We ran ωB97M-V//ωB97X-D3(BJ) on gaseous RuBrCl3 (remark: a ground state's spin is unsure) and found that its spin multiplicity of the ground state is 1.